{"compound": "SiH3 adsorbed on amorphous Al2O3 with 7.2 OH per nm²", "system": "coverage 0.90 per nm², intact", "method": "ωB97M-V//r2SCAN+rVV10", "remark": "not checked against measurements; one small patch, and a learned potential made the glass; the surface is metastable, as it has a lower form", "electronic adsorption energy ΔE_ads, exothermic negative [eV]": -0.26}
{"compound": "Co(EtCp)2 adsorbed on Si-terminated CoSi2(111)", "method": "r2SCAN+rVV10//rev-vdW-DF2", "remark": "the same calculation in rev-vdW-DF2 missed its lab check", "adsorbate binding energy (negative = attractive) [eV]": -1.96, "E_f [reference phases: Co(s), CH4(g), H2(g)] [eV]": 14.35}
{"compound": "NbBr5 adsorbed on Si-terminated NbSi2(10-12)", "method": "rev-vdW-DF2", "remark": "this method missed its lab check; some starts fell apart, so it may be short-lived", "adsorbate binding energy (negative = attractive) [eV]": -2.90, "E_f [reference phases: Nb(s), HBr(g), H2(g)] [eV]": -6.55}
{"compound": "CoCp2 adsorbed on bare Ge(100), with buckled dimers (p(2×2))", "system": "coverage 0.78 per nm², intact", "method": "r2SCAN+rVV10", "remark": "this method missed its lab check; partly dissociated, with a bond stretched by over 18%; a dense layer's value rather than a lone molecule's", "electronic adsorption energy ΔE_ads, exothermic negative [eV]": -1.57}